We ran PBE on PbSi2 (C2/m, No. 12) (under biaxial strain of -1.6% in the (001) plane) and found that its atomic volume is 26.0 Å3/atom.

When HfTi3O8 (Cm, No. 8) (under biaxial strain of +1.2% in the (001) plane) is calculated with PBEsol, the atomic volume is 12.6 Å3/atom.